DFT results

- CBr₃F₃Ge (space group C2/m, no. 12), cell parameters taken from CCl₃F₃Ge: HSE06+D3 calculated band gap 4.7 eV
- Ti2HfC (space group P63/mmc): OFR2 calculated band gap 0.0 eV
- ordered Ta₁.₅Nb₀.₅WPt (space group Pmm2, no. 25): DFT-HSE06 calculated band gap 0.0 eV
- BaTaP₂ (space group R-3m, no. 166): OFR2 calculated band gap 0.0 eV